Compound; System; Functional; Remark; Result
Si(110), with one H on each top Si atom; etch step (*Si)(*SiH)2SiF + HCl(g) → (*Si)(*SiH)SiClF + *SiH2 (HCl breaking the Si-Si chain bond), 1.25 nm² cell; r²SCAN+rVV10; its k-points omit Γ, so the gap may be too wide; "calculated gap of the thin slab with its surface states (before the step) 2.08 eV; calculated gap of the thin slab with its surface states (at the transition state) 2.00 eV; calculated gap of the thin slab with its surface states (with the products adsorbed) 2.05 eV"
(101) face of α-cristobalite (SiO2) bearing 4.9 single silanols (≡Si–OH) per square nanometre; reaction O-H* + InCl3 → O-InCl2* + HCl (first ligand exchange), 1.63 nm² cell; HSE06-D3(BJ)//r²SCAN+rVV10; -; "calculated gap of the thin slab with its surface states (before the step) 7.75 eV; highest occupied level of the slab (before the step, relative to vacuum) -9.19 eV; lowest unoccupied level of the slab (before the step, relative to vacuum) -1.44 eV; calculated gap of the thin slab with its surface states (at the transition state) 5.99 eV; calculated gap of the thin slab with its surface states (after the step, with any gaseous product gone) 6.09 eV; highest occupied level of the slab (after the step, with any gaseous product gone, relative to vacuum) -8.80 eV"
β-Si3N4(0001) with a mixed termination of 6.0 NH2 nm⁻² and 6.0 NH nm⁻²; etch step (*N)2(*NH)Si(OH) + H2O(g) → (*N)2Si(OH)2···*NH2 (H2O adding across the Si-N back bond (to *NH)), 1.50 nm² cell; HSE06-D3(BJ)//r²SCAN+rVV10; -; "calculated gap of the thin slab with its surface states (before the step) 4.39 eV; highest occupied level of the slab (before the step, relative to vacuum) -5.08 eV; lowest unoccupied level of the slab (before the step, relative to vacuum) -0.69 eV; calculated gap of the thin slab with its surface states (at the transition state) 4.48 eV; calculated gap of the thin slab with its surface states (with the products adsorbed) 4.31 eV"
chlorinated α-Al2O3(0001) (terminal Cl: 5.1 nm⁻², bridging OH: 5.1 nm⁻²); etch step *AlCl + *O + HF(g) + H2O(g) → *AlCl-F + *O-H + H2O(g) (HF splitting its H-F bond over AlCl and O, with H2O as the proton's relay), 1.37 nm² cell; HSE06-D3(BJ)//r²SCAN+rVV10; -; "calculated gap of the thin slab with its surface states (before the step) 6.88 eV; highest occupied level of the slab (before the step, relative to vacuum) -9.46 eV; lowest unoccupied level of the slab (before the step, relative to vacuum) -2.58 eV; calculated gap of the thin slab with its surface states (after the step, with any gaseous product gone) 6.72 eV; highest occupied level of the slab (after the step, with any gaseous product gone, relative to vacuum) -9.39 eV; lowest unoccupied level of the slab (after the step, with any gaseous product gone, relative to vacuum) -2.67 eV"
(10-10)-oriented GaN with one Ga–OH bond per surface Ga and one N–H bond per surface N; "etch step *Ga + *NH2 + HF(g) → *Ga-F + NH3(g) (HF turning NH2 into NH3; once the site has reacted with 1 HF), 0.99 nm² cell"; HSE06-D3(BJ)//r²SCAN+rVV10; -; "calculated gap of the thin slab with its surface states (before the step) 3.84 eV; highest occupied level of the slab (before the step, relative to vacuum) -7.45 eV; lowest unoccupied level of the slab (before the step, relative to vacuum) -3.60 eV; calculated gap of the thin slab with its surface states (after the step, with any gaseous product gone) 3.83 eV; highest occupied level of the slab (after the step, with any gaseous product gone, relative to vacuum) -7.52 eV; lowest unoccupied level of the slab (after the step, with any gaseous product gone, relative to vacuum) -3.69 eV"
H-terminated Ge(111) (one H per surface Ge atom); etch step (*Ge)3GeF + H2O(g) → (*Ge)2GeF(OH) + *GeH (H2O breaking the Ge-Ge back bond), 1.25 nm² cell; HSE06-D3(BJ)//r²SCAN+rVV10; its k-points omit Γ, so the gap may be too wide; "calculated gap of the thin slab with its surface states (before the step) 1.82 eV; highest occupied level of the slab (before the step, relative to vacuum) -5.18 eV; lowest unoccupied level of the slab (before the step, relative to vacuum) -3.36 eV; calculated gap of the thin slab with its surface states (at the transition state) 1.79 eV; calculated gap of the thin slab with its surface states (with the products adsorbed) 1.89 eV"
(0001)-oriented 4H-SiC in which every outermost silicon atom carries one hydrogen atom; etch step (*C)3SiH + NF2(g) → (*C)3Si• + NHF2(g) (NF2• taking H), 0.98 nm² cell; HSE06-D3(BJ)//r²SCAN+rVV10; on the hexagonally stacked one of this polytype's two terraces; "calculated gap of the thin slab with its surface states (before the step) 3.44 eV; highest occupied level of the slab (before the step, relative to vacuum) -6.51 eV; lowest unoccupied level of the slab (before the step, relative to vacuum) -3.07 eV; calculated gap of the thin slab with its surface states (at the transition state) 2.15 eV; calculated gap of the thin slab with its surface states (after the step, with any gaseous product gone) 2.21 eV; highest occupied level of the slab (after the step, with any gaseous product gone, relative to vacuum) -5.64 eV"
OH/H-terminated Si0.5Ge0.5(100) (OH on Si and H on Ge in each dimer, alternating sides of the row); etch step (*Ge)(*GeH)(*Si)Si(OH) + H2O(g) + H2O(g) → (*Ge)(*Si)Si(OH)2 + *GeH2 + H2O(g) (H2O breaking the Si-Ge dimer bond, with a second H2O as the proton's relay), at the Si that starts bonded to O at 1.66, Si at 2.36, Ge at 2.40 and Ge at 2.46 Å, whose 2.46 Å bond breaks, 1.22 nm² cell; HSE06-D3(BJ)//r²SCAN+rVV10; "its k-points omit Γ, so the gap may be too wide; one random arrangement of the alloy"; "calculated gap of the thin slab with its surface states (before the step) 1.89 eV; highest occupied level of the slab (before the step, relative to vacuum) -4.99 eV; lowest unoccupied level of the slab (before the step, relative to vacuum) -3.10 eV; calculated gap of the thin slab with its surface states (at the transition state) 1.89 eV; calculated gap of the thin slab with its surface states (after the step, with any gaseous product gone) 1.95 eV; highest occupied level of the slab (after the step, with any gaseous product gone, relative to vacuum) -5.04 eV"